Computed values

Within TM, aluminum-site nickel (NiAl) in chalcopyrite copper aluminum disulfide (on 1 of 8 sublattice sites) (remark: doubtful: it includes the strain energy of another functional's geometry) is found to have a substitutional energy of 2.5 eV.